DFT results

The etch step (*O)SiF3 + HF(g) + HF(g) → *OH + HF(g) + SiF4(g) (HF breaking the last Si-O back bond, with a second HF as the proton's relay; once the site has reacted with 1 HF) on a-SiO₂ with 4.1 F atoms/nm² (Si center with bond distances of 1.56, 1.57 and 1.57 Å to F and 1.61 Å to O before reaction, 1.61 Å bond cleaved, 1.45 nm² simulation cell) was studied in HSE06-D3(BJ)//r2SCAN+rVV10 (remark: one edge is a state of the slab's back; one patch of a glass that a learned potential made; one site of one small amorphous model; the surface is metastable, as it has a lower form), where its theoretical thin-slab energy gap before the reaction step, taking surface states into account equals 7.62 eV, its highest occupied orbital energy of the initial slab on the absolute vacuum scale equals -9.85 eV, its E_LUMO − E_vac of the slab before reaction equals -2.23 eV, its theoretical band gap of the thin slab at the transition state, including surface states equals 7.57 eV, its theoretical thin-slab band gap including surface states after the reaction step and removal of any gaseous product equals 7.54 eV and its highest occupied orbital energy ε_HOMO of the slab relative to E_vac (post-step, any volatile product removed) equals -9.31 eV.

Within HSE06-D3(BJ)//r2SCAN+rVV10, the reaction SiF4(g) → SiF3* + F* (dissociative adsorption) at the two atoms of one dimer (bare Si and bare Si) on otherwise Cl-terminated Si(001)-(2×1) (A_cell = 2.36 nm²) (remark: its k-points omit Γ, so the gap may be too wide) is found to have a theoretical E_LUMO − E_HOMO of the thin slab before the step (surface states counted) of 1.56 eV, a top of the slab's occupied states referenced to vacuum before the step of -6.31 eV, a vacuum-referenced LUMO level of the slab prior to the reaction of -4.75 eV, a theoretical thin-slab band gap including surface states at the transition state of 2.14 eV and a theoretical band gap of the thin slab with adsorbed products (surface states included) of 2.29 eV.